Computed values

According to LAK on r2SCAN geometries, a Ga atom (neighbours O at 1.83, 1.85 and 1.87 Å; H at 1.60 Å; nearest metal Zn at 2.89 Å; 1.6 Å from the defect) at an O vacancy holding one H (charge +1; as H on metal; the missing O was bonded to 1 In and 2 Ga; nearest metals Ga at 1.7 Å, In at 2.2 Å, Ga at 2.5 Å, Zn at 3.0 Å and Ga at 3.5 Å) in a-InGaZnO<sub>4</sub> at a low density of 5.53 g/cm³ (remark: such values missed their lab check; a learned potential made the glass) has a quadrupole coupling C_Q of ⁷¹Ga of 13.5 MHz and a field-gradient asymmetry η of 0.74. At the LAK on r2SCAN geometries level, a Ga atom (bonded to 6 O; 2.56 Å from the defect) at an O vacancy holding two H (charge +2; as one H on metal and a hydroxyl; the missing O was bonded to 3 Ga; nearest metals Ga at 1.8 Å, Ga at 2.4 Å, Ga at 2.8 Å, Ga at 2.9 Å and Ga at 3.1 Å) in amorphous multicomponent oxide with In, Ga and Zn cations in a mole ratio of 1:4:1 (remark: such values missed their lab check; a learned potential made the glass) shows a quadrupole coupling C_Q of ⁷¹Ga of -11.9 MHz. According to LAK on r2SCAN geometries, a Ga atom (bonded to 4 O and 1 H; to 4 O without the defect; 1.75 Å from the defect) at an O vacancy holding one H (charge -1; as H on metal; the missing O was bonded to 1 In and 2 Ga; nearest metals Ga at 1.6 Å, Ga at 2.2 Å, In at 2.5 Å, Ga at 2.7 Å and Ga at 3.5 Å) in amorphous multicomponent oxide with In, Ga and Zn cations in a mole ratio of 2:3:1 (remark: such values missed their lab check; a learned potential made the glass; it may ionize in a larger cell; metals trap two of the electrons, and in HSE06 such forms are almost never as stable as charge +1) has a quadrupole coupling C_Q of ⁷¹Ga of -15.0 MHz. According to HSE06 on r2SCAN geometries, a Ga atom (bonded to 4 O at 1.84 to 1.87 Å) (the lower in coupling of 2 such) in amorphous Ga-Zn oxide (Ga:Zn = 5:1) (defect-free, quenched sample 2) (remark: such values missed their lab check; a learned potential made the glass; the sign means little, as η is near 1) has a quadrupole coupling C_Q of ⁷¹Ga of 11.5 MHz. At the LAK on r2SCAN geometries level, a Ga atom (neighbours O at 1.88, 1.91, 1.92 and 1.99 Å; H at 1.72 Å; nearest metal In at 3.05 Å; 1.72 Å from the defect) at an O vacancy holding two H (charge 0; as two H on metals; the missing O was bonded to 2 In, 1 Ga and 1 Zn; nearest metals Ga at 2.0 Å, In at 2.4 Å, Zn at 2.4 Å, In at 2.5 Å and In at 3.2 Å) in amorphous In-Ga-Zn oxide (In:Ga:Zn = 4:1:1) (remark: such values missed their lab check; a learned potential made the glass) shows a quadrupole coupling C_Q of ⁷¹Ga of -11.5 MHz and a field-gradient asymmetry η of 0.73. At the DFT (r2SCAN) level, a Ga atom (bonded to 5 O at 1.84 to 2.10 Å) in amorphous multicomponent oxide with In, Ga and Zn cations in a mole ratio of 3:1:2 (pristine, quenched model 2) (remark: such values missed their lab check; a learned potential made the glass) shows a quadrupole coupling C_Q of ⁷¹Ga of 12.1 MHz and a field-gradient asymmetry η of 0.71. According to HSE06 on r2SCAN geometries, a Ga atom (bonded to 4 O at 1.83 to 1.87 Å) in amorphous multicomponent oxide with In, Ga and Zn cations in a mole ratio of 2:1:1 (pristine, quenched model 2) (remark: such values missed their lab check; a learned potential made the glass) has a quadrupole coupling C_Q of ⁷¹Ga of -12.0 MHz. At the DFT (r2SCAN) level, a Ga atom (bonded to 4 O; 2.77 Å from the defect) at interstitial H (charge -1; as H on metal; nearest metals In at 1.8 Å, Zn at 1.8 Å, Ga at 2.8 Å, In at 2.9 Å and Zn at 3.0 Å) in amorphous multicomponent oxide with In, Ga and Zn cations in a mole ratio of 4:2:3 (remark: such values missed their lab check; a learned potential made the glass; usually not the lowest form at this charge) shows a quadrupole coupling C_Q of ⁷¹Ga of -23.4 MHz and a field-gradient asymmetry η of 0.60.